First-principles data

crystal & space group & theory & remark & mixing energy relative to WNb₄ and TaNb₄ in the C2/m structure [meV per atom] \\
\hline
TaWNb₈ & No. 2 & optB88-vdW & doubtful: it includes the strain energy of another functional's geometry & -5.388 \\